First-principles data

rev-vdW-DF2 gives the RhAl(110) slab with one H atom substituted at the Al site 2.2 Å below its Al/Rh-terminated surface (H off-centre in the vacancy, vacancy formation energy included) a height of H relative to the top atomic plane of the clean surface of -1.18 Å, a H displacement from the ideal lattice site of 1.00 Å, a shortest d(H–Rh) of 1.73 Å, a Bader charge on H of -0.09 e and a maximum host-atom displacement Δr_max of 0.09 Å.
rev-vdW-DF2 predicts that H substituting for one Al atom in the first atomic layer of Al-terminated γ-TiAl(110) (indices of the four-atom cell, H sits at the side of the vacancy, whose formation is included) has a height of H relative to the top atomic plane of the clean surface of -0.04 Å, a H displacement from the ideal lattice site of 2.30 Å, a shortest d(H–Al) of 1.84 Å, a shortest d(H–Ti) of 1.93 Å, a Bader charge on H of -0.77 e and a maximum host-atom displacement Δr_max of 0.09 Å.
rev-vdW-DF2 gives H absorbed interstitially below the stepped Ru(10-15) surface (hydrogen overlayer of 9.9 atoms/nm² (10 per cell), most loosely bound atom at its most stable interstitial site 2.15–4.3 Å deep, others left adsorbed) a height of H relative to the top atomic plane of the clean surface of -3.57 Å, a shortest d(H–Ru) of 1.92 Å, a nearest-neighbor H–H distance between this atom and the rest of the layer of 4.88 Å and a Bader charge on H of -0.17 e.
rev-vdW-DF2 predicts that the transition state for H penetration into the Si-terminated ZrSi2(021) surface (axes c < a < b, the most weakly bound atom of an adsorbed layer of 9.8 H atoms/nm² (6 per cell), with the others left on the surface, between its most stable site up to 2.58 Å deep and that 2.58 to 5.16 Å deep) has a height of H relative to the top atomic plane of the clean surface of -3.39 Å, a shortest d(H–Si) of 1.67 Å, a shortest d(H–Zr) of 2.01 Å, a nearest-neighbor H–H distance between this atom and the rest of the layer of 4.67 Å and a Bader charge on H of -0.53 e.
rev-vdW-DF2 gives an adsorbed H atom on the Pd(111) surface (6 H adatoms per cell (10.1 nm⁻²), the most weakly bound one in its preferred site while the rest remain adsorbed) a height of H relative to the top atomic plane of the clean surface of 0.90 Å, a shortest d(H–Pd) of 1.81 Å, a nearest-neighbor H–H distance between this atom and the rest of the layer of 2.76 Å and a Bader charge on H of -0.06 e.